Within r2SCAN+rVV10, a surface Cu atom (bonded to 9 Cu, and to W of the adsorbate; 0.1 Å below the adsorbate-free surface's top heavy atom) beside the adsorbed product of the step WCl4* → WCl3* + Cl* (earlier: WCl5 dissociates at its bond to Cl) on bare Cu(111) (coverage 1.14 per nm²) (remark: the product may have lower forms) is found to have a length of the shortest copper–copper bond of 2.44 Å, a largest bonded Cu–Cu distance of 2.54 Å and a Cu–W bond length to the adsorbate of 2.44 Å.